Calculated properties

ScVCr2O6 [R3], neutral H interstitial, 40-atom cell, from the pure elements by r²SCAN (remark: doubtful) → energy of formation 1.13 eV
WV2B6 [P6/mmm], (10-10) surface plane, 18.1 Å film by r²SCAN → density of states N(E) averaged over approximately EF ± 0.2 eV 0.439 states/eV per atom
ZnCu3 [I4/mmm], substitutional Au impurity at the Cu site (site 2 of 2), 1 in 24 by r²SCAN → density of states N(E) averaged over approximately EF ± 0.4 eV 0.264 states/eV per atom
2H-Ge, substitutional Pb atom, 1 in 48 by LDA (remark: doubtful: it includes the strain energy of another functional's geometry) → substitution energy 0.90 eV
NiCoGe, film, in (10-10) orientation,, about 11 Å thick (on the ordered crystal's own axes), with Pt for the outermost Co by r²SCAN → density of states N(E) averaged over approximately EF ± 0.2 eV 0.583 states/eV per atom, spin polarization around the Fermi energy -29.48 %, largest atomic spin magnetic moment 1.418 μB
GeGaSbSe, freestanding sheet by HSE → calculated largest spacing between adjacent energy levels near the Fermi level 1.466 eV, calculated energy gap between occupied and unoccupied states 1.466 eV
TiTa2NbC4 [I-4m2], (100) surface, 11.0 Å film by GGA-PBEsol → surface energy per unit area 1.88 J m⁻²
PtNi [P2/m], neutral Pt-on-Ni antisite defect (next to 6 Ni and 6 Pt), 36-atom cell by v2-sregTM → density of states N(E) averaged over approximately EF ± 0.4 eV 1.165 states/eV per atom, spin polarization around the Fermi energy -43.52 %, total magnetic moment per cell 18.85 μB, largest atomic spin magnetic moment 0.836 μB